{"compound": "monoclinic HfO2", "space_group": "P2_1/c, no. 14", "system": "Sr-Ta pair (Sr_Hf–Ta_Hf), charge state -1", "method": "r²SCAN", "remark": "such values missed their lab check, which had only other elements", "initial-state chemical shift of the hafnium 4f binding energy for one atom 3.7 Å from the centre of the defect, referenced to the perfect lattice [eV]": -0.43, "initial-state Hf 4f core-level shift (CLS, binding-energy scale) from the perfect lattice for one atom in the shell 4.5 Å from the defect center, ranked 3rd of the shell's 3 site classes by decreasing value [eV]": -0.37, "Hf 4f BE(defective) − BE(pristine), initial state only, single atom, 2nd highest value of 3 kinds of site at 4.5 Å from the defect centre [eV]": -0.23, "Hf 4f binding energy shift from the defect-free crystal in the initial-state approximation, for one atom 4.5 Å from the defect centre (highest value of 3 site types at this distance) [eV]": -0.07}